DFT results

formula & space group & case & theory & near-Fermi-level density of states (DOS, window half-width ≈ 0.2 eV) [states/eV per atom] \\
\hline
famatinite Cu$_{3}$SbS$_{4}$ & - & +1% uniaxial strain parallel to [100] & rev-vdW-DF2 & 0.202 \\
trigonal TiRuCN & P$\bar{3}$m1 & - & HSE06 hybrid DFT & 0.470 \\